Computed values

SnSe [P21/m], sheet, 1 layer | HSE06 (remark: doubtful: the cells may differ in a second way, such as a distortion that only some of them made, so their differences needn't come from the stated change) | m_e*: 0.12 m0
Mo2SSe2Te [Cm] | rVV10 (remark: doubtful) | m_e*: 0.64 m0
MgCd3S2Te2 [Cm] | PBEsol | m_e*: 0.11 m0
BiInSb2Se6 [Cm] | r2SCAN+D4 | m_e*: 0.24 m0
Li2MgZrSe2S2 [P2/m] | r2SCAN | m_e*: 0.41 m0
BaI4 [P-1] | HISS (remark: doubtful) | m_e*: 1.71 m0
Hf3TiS4Se4 [Pm], free-standing 2D crystal, layer number N = 1 | r2SCAN+D3(BJ) (remark: doubtful) | m_e*: 0.51 m0
Hf2N2Se [Immm] | MS2 (remark: doubtful) | m_e*: 0.43 m0
WMo2STe3Se2 [Cm] | r2SCAN+rVV10 (remark: doubtful) | m_e*: 0.63 m0
Na4AgCl5 [R-3m] | BLYP | m_e*: 0.45 m0
Sn3GeSSe7 [Cm] | r2SCAN+D3(BJ) | m_e*: 0.39 m0
ZrSe2 [R-3m], sheet, 1 layer | TASK | m_e*: 0.43 m0
Ag2CdSiS4 [Pmn21] | r2SCAN | m_e*: 0.22 m0
Mg2VI6 [P-31m], free-standing 2D crystal, layer number N = 1 | r2SCAN+D3(BJ) | m_e*: 2.27 m0
BiSbSe3 [Pmn2_1], free-standing 2D crystal, layer number N = 1 | r2SCAN+D3(BJ) | m_e*: 0.16 m0
KLi2AsBr6 [R-3] | PBEsol+D3 | m_e*: 0.82 m0
Cs3Ag3As2 [R-3m] | r2SCAN | m_e*: 0.42 m0
Ga4Te5Se [P1] | r2SCAN | m_e*: 0.27 m0
LiAgPbMnCl6 [R3] | HISS | m_e*: 1.07 m0
Cd4ZnHgS6 [Cm] | optB88-vdW | m_e*: 0.10 m0
CaZnO2 [P3121] | PBEsol+D3(BJ) | m_e*: 0.37 m0
Rb2AgCl7 [C2/m] | MGGAC | m_e*: 2.07 m0
Mg4La4N4SO3 [Cm] | r2SCAN | m_e*: 0.45 m0
2H-tin(IV) sulfide [P-3m1], free-standing 2D crystal, 3 layers thick | r2SCAN+D3(BJ) | m_e*: 0.38 m0
CaPS3 [R-3], free-standing 2D crystal, 4 layers thick | rVV10 | m_e*: 0.70 m0
CsC2N5 [C2/c] | LDA (remark: doubtful) | m_e*: 5.39 m0
scandium oxyiodide [C2/m], free-standing 2D crystal, 2 layers thick | r2SCAN+D3(BJ) | m_e*: 1.17 m0
Sc2Ga3AlN6 [C2/m] | HISS+SOC | m_e*: 0.54 m0
SnGeSTe [Pm], sheet, 1 layer | r2SCAN+rVV10 | m_e*: 0.20 m0
zirconium(IV) sulfide [R-3m], free-standing 2D crystal, 2 layers thick | HSE06+D3 | m_e*: 0.48 m0
Ba2BiI [R-3m] | r2SCAN | m_e*: 0.40 m0
MgHg3STe3 [Amm2] | HSE06 | m_e*: 0.04 m0